Simulation summary

Calculations on Ag6 Co1 (space group R-3m) with r2SCAN meta-GGA yield a formation energy of 0.17 eV/atom.
With MACE-MPA-0 (machine-learned potential), we obtain for NbAg2 (space group Immm) (remark: without LO-TO splitting) a highest zone-center phonon frequency of 163 cm-1.